Calculated properties

We ran r2SCAN meta-GGA on an O atom (neighbours In at 2.10 Å (which has 4 O), In at 2.12 Å (5 O), In at 2.16 Å (5 O); 2.36 Å from the defect) at interstitial H (charge 0; as H on metal; nearest metals In at 2.3 Å, Ga at 3.1 Å, In at 3.1 Å, Zn at 3.2 Å and In at 3.2 Å) in InGaZnO$_{4}$ in a low-density amorphous state at 5.24 g/cm³ (remark: a learned potential made the glass; this form is never the stable one in HSE06) and found that its oxygen-17 isotropic hyperfine coupling (HFC) is -25.4 MHz, its smallest-magnitude principal value of the ¹⁷O hyperfine tensor is -13.3 MHz, its principal value of A(¹⁷O) with the second-largest magnitude is -13.5 MHz and its ¹⁷O hyperfine coupling A$_{zz}$ (largest-magnitude principal value) is -49.5 MHz.